Computed values

Compound	Symmetry	Case	Theory	Remark	Hf-177 isotropic HFCC [MHz]	¹⁷⁷Hf dipolar HFC A_dip (A∥ = A_iso + 2A_dip) [MHz]
HfO2	Pca21	Mg on Hf's site next to Sc on Hf's site, charge 0, spin 1/2, about C1 symmetry, nucleus: Hf with 7 O at 2.03 to 2.26 Å, 4.61 Å from the atom with the most spin	PBEsol on HSE06 geometries	a lower, rearranged state exists; the electron may be partly the host's own; the isotropic part lacks core polarization	2.80	1.70